First-principles data

PET-OMat-S (machine-learned potential) run on ZrBr in R-3m (remark: doubtful: it includes the strain energy of another functional's geometry) finished: ΔHf = -1.11 eV atom⁻¹
r2SCAN run on zirconium titanium cobalt silicide ZrTiCoSi2 in I-4m2, no. 119 finished: net spin moment = 0.32 μB per atom
PBE+D3(BJ) run on ordered Sn0.5Ge0.5STe0.5Se0.5, isolated sheet finished: calculated Eg = 0.00 eV
PBE+D3(BJ) run on bcc K, substitutional Rb dopant, on 1 of 32 sublattice sites finished: density of states N(E) averaged over approximately EF ± 0.4 eV = 0.788 states/eV per atom
PBE+U run on manganese cobalt iron oxide MnCoFe4O8 in F-43m, no. 216 (remark: doubtful: it includes the strain energy of another functional's geometry) finished: E_mix (ref. CoFe2O4 and MnFe2O4, both Fd-3m) = 30.25 meV atom⁻¹
PBE+D3 run on Li3AlGa2S6 in C2, sheet, 2 layers (remark: doubtful: it includes the strain energy of another functional's geometry) finished: cleaving energy = 0.33 J/m2
PBE run on PbSnSSe in R3m, no. 160, N incorporated on the S sublattice, doped with 25% nitrogen finished: a = 4.168 Å, c lattice constant = 21.41 Å, ⟨dNN⟩ (dopant site, 6-fold coordination) = 2.818 Å, relative change in mean atomic volume = -2.742 %
r2SCAN run on ordered Hf0.75Ti0.25N in Pm-3m, no. 221, neutral missing Ti atom, 32-atom supercell finished: density of states N(E) averaged over approximately EF ± 0.4 eV = 0.340 states/eV per atom